Computed values

reconstructed bare β-Si3N4(0001), one impact of a neutral 35 eV Ar atom, incidence angle 0° from the normal, aiming point displaced 0.1 Å from the centre of the widest gap between the outermost atoms, closest approach of the incident line 0.24 Å to N 1.7 Å down and 1.54 Å to Si 1.9 Å down from the top, substrate temperature 0 K, at the moment of largest force on the projectile by r²SCAN (remark: not checked against measurements; one trajectory, not a mean) -> potential energy relative to the slab at rest and the projectile at infinity 12.70 eV